{"compound": "MgZnSi2O6", "space_group": "Cm", "method": "MACE-MPA-0 (machine-learned potential)", "remark": "doubtful: the cell and its end members may not have kept one structure", "alloy formation enthalpy from the C2/m parent compounds MgSiO₃ and ZnSiO₃ [meV atom⁻¹]": 4.982}